{"formula": "aqueous cleavage of the Si-O bond of Si(OH)2-O in the ring Si(OH)2O(Si(OH)2O) (a cluster model of strained SiO2) by HF with H3O⁺", "case": "reactants plus 3 explicit H2O, preformed etchant complex conc. 1 M, associative mechanism", "xc": "ωB97M-V/SMD//B3LYP-D4", "remark": "this method missed its lab check", "electronic energy change on forming the intermediate adduct from the isolated reactants [kJ/mol]": -81.8}
{"formula": "aqueous cleavage of the Si-O bond of Si(OH)3-OAl(OH)3⁻ (a cluster model of a silicate of Al) by acid hydrolysis with H3O⁺", "case": "microsolvated by 3 extra waters, 1 mol/L etchant, associative route", "xc": "ωB97M-V/SMD//B3LYP-D4", "remark": "this method missed its lab check; includes the metal's uptake of water; the metal may hold too few waters; forms with a further bridge, which can be much lower, were left out", "electronic energy change on forming the intermediate adduct from the isolated reactants [kJ/mol]": -39.2, "electronic energy of the second transition state (Si–O bond breaking with 2 hydrogen transfers) with respect to the isolated reactants [kJ/mol]": -14.9, "electronic energy ΔE of the product complex referenced to the free reactants [kJ/mol]": -80.7}